When the N–Ni complex (N_Si–Ni_i) in diamond cubic silicon (Fd-3m, #227) (charge +1, Cs symmetry, local vibrational mode: the only one found about its light atoms) is calculated with PBEsol at r2SCAN's lattice (remark: the structure may be metastable in r2SCAN; further local modes may be missing), the ω_harm (64-site cell, 1 k-point) is 620 cm⁻¹.

When the band of the Si-O stretch of O bonded to Hf and Si (mixed with the Hf-O stretch of O bonded to Hf and Si; motion of the slab's own bonds; one mode per cell) at the reacting site after the step O-Hf(C5H5)(NMe2)2* → O-HfH(C5H5)(NMe2)* + MeN=CH2 (earlier: HfCp(NMe2)3 binds at O-H and loses NMe2 as HNMe2) on SiO2(101) (α-cristobalite, 4.9 single silanols/nm²) (cell covering 1.6 square nanometres) is calculated with r2SCAN+rVV10 (remark: such values missed their lab check in r2SCAN+rVV10; the product may have lower forms), the harmonic vibrational frequency is 1050 cm⁻¹ and the harmonic wavenumber ν̃ of the deuterated analogue (D instead of H) is 1046 cm⁻¹.

We ran r2SCAN+rVV10 on the band of the umbrella of SiH3 bonded to O (one mode per cell) at the reacting site after the step O-H* + SiH3(NSi2H6) → O-SiH3* + disilazane on hydroxylated α-Al2O3(0001) slab bearing 15.3 bridging OH per square nanometer of surface (cell covering 1.4 square nanometres) (remark: such values missed their lab check in r2SCAN+rVV10; the product may have lower forms) and found that its harmonic vibrational frequency is 1045 cm⁻¹ and its harmonic wavenumber ν̃ of the deuterated analogue (D instead of H) is 766 cm⁻¹.

We ran RPBE at r2SCAN's lattice on the C–Ge complex (C_Si–Ge_Si) in beta-silicon nitride (P63/m, #176) (charge 0, Cs symmetry, local vibrational mode: the highest of 4, mostly of atoms other than the defect's C, in a phonon gap) (remark: its lab check passed, but had no case like this) and found that its harmonic frequency is 815 cm⁻¹.

When the band of the O-H stretch of hydrogen-bonded OH bonded to two Hf (one mode per cell) at the reacting site after the step O-H* + SiMe2(NMe2)2 → O-SiMe2(NMe2)* + HNMe2 on hydroxylated monoclinic HfO2(-111), with 2.3 terminal OH and 2.3 bridging OH per nm² (1.3 nm² cell) is calculated with GGA-PBEsol (remark: such values missed their lab check in r2SCAN+rVV10; the product may have lower forms), the harmonic vibrational frequency is 3346 cm⁻¹.